Simulation summary

[r²SCAN+rVV10] GaF3(01-12) with an extra GaF3 formula unit, ligand transfer F* + SiCl2(CH3)2 → Cl* + SiFCl(CH3)2, which hands Cl to the added Ga atom (originally bonded to 6 F), 2.01 nm² cell: Cl-Ga separation at the saddle point (bond formed in the reaction) = 2.28 Å, Si-F separation at the saddle point (bond formed in the reaction) = 1.93 Å, Si-Cl separation at the saddle point (bond broken in the reaction) = 2.43 Å, r‡(F-Ga), shorter of two cleaved bonds = 1.86 Å, F–Ga distance at the saddle point, longer of two bonds broken by the reaction = 3.42 Å, lower limit of the imaginary vibrational frequency at the transition state = 75 cm⁻¹